DSH gives C<sub>18</sub>H<sub>12</sub>Br<sub>4</sub> (P-1, #2) (at 2 gigapascals) (remark: doubtful: the k-mesh, or the interpolation on it, may be too coarse) a theoretical energy band gap of 2.23 eV. optB86b-vdW predicts that C<sub>8</sub>H<sub>18</sub>N<sub>2</sub>O<sub>4</sub> (C2/m, #12) (at 2 gigapascals) has a theoretical energy band gap of 4.74 eV.